Simulation summary

Mn2CoAl in F-43m, -1% uniaxial strain along [001] by r²SCAN → largest spin moment on one atom 3.663 μB, energy relative to the unstrained cell 0.184 meV/atom, uniaxial stress, positive in tension -0.454 GPa
In1 Sn1 Zn1 in P4/nmm, #129 by rev-vdW-DF2 → density of states within about 0.2 eV of the Fermi level 0.406 states/eV per atom
eta-Ti3N2 by MACE-MPA-0 (machine-learned potential) → lowest optical phonon at the zone centre (negative if imaginary) 151.0 cm⁻¹
Pb3Sn3SeS5 in Cm, -0.75% biaxial strain in the (100) plane by HSE → volume 27.2 Å³ per atom
Cs1 Sb1 Zn1 in P-6m2, #187 by GGA-PBEsol → volume 34.8 Å³ per atom
Ni1 Te1 in R-3m, #166, +2% uniaxial strain along [1-100], other dimensions held by rVV10 → lowest optical phonon at the zone centre (negative if imaginary) 70.77 cm⁻¹
Pd1 Sc1 Si1 in P-62m, #189 by GGA-PBEsol → lowest optical phonon at the zone centre (negative if imaginary) 89.69 cm⁻¹, resistivity from phonons at 300 K (in the basal plane) 50.00 μΩ cm, resistivity from phonons at 300 K (along c) 21.57 μΩ cm, electron-phonon coupling constant λ 0.417, electrons' mean free path at 300 K 4.665 nm
Sn1 Sr1 Zn1 in P6_3/mmc, #194 by HSE → elastic Debye temperature 267.8 K
As2 Ba2 Sr1 in P-3m1, #164 by PET-OMat-S+D3(BJ) (machine-learned potential) → formation energy -1.03 eV per atom
Ga1 Rh2 Ta1 in I4/mmm, #139, on the lattice of HfRh2Ga by r²SCAN → density of states within about 0.2 eV of the Fermi level 0.604 states/eV per atom, mean Fermi velocity 2.919 10⁵ m/s, Drude plasma energy (along c) 4.568 eV, resistivity times mean free path, ρλ (mean over directions) 17.35 10⁻¹⁶ Ω m², resistivity times mean free path, ρλ (along c) 11.27 10⁻¹⁶ Ω m²
Cr2 Mo1 Nb2 Ta1 in Cmmm, #65 by HSE → calculated band gap 0.00 eV
F6 Sb1 Tl1 in C2/m, #12 by HSE06+BSE → binding energy of the lowest direct exciton 2.431 eV, energy of the lowest bright exciton 3.564 eV, refractive index at 589 nm with excitons 1.722
Al6 As2 P1 Sb3 in P3m1, #156, -1.5% biaxial strain in the (0001) plane by GGA-PBEsol → volume 25.0 Å³ per atom
Ir1 Mg1 P1 in P-6m2, #187 by optB88-vdW (remark: without LO-TO splitting) → highest zone-center phonon 397 cm⁻¹
Ag1 Cl4 Cs5 in I4/mmm, #139 by PBEsol+D3(BJ) → volume 40.1 Å³ per atom
Nb1 O4 Sr2 in I4/mmm, #139, at 20 GPa by r²SCAN → lattice constant a 3.869 Å, lattice constant c 12.21 Å, density 6.035 g/cm³, mean distance to the nearest neighbour 2.063 Å, shortest distance from Sr to its first shell of neighbours 2.291 Å, longest distance from Sr to its first shell of neighbours 2.291 Å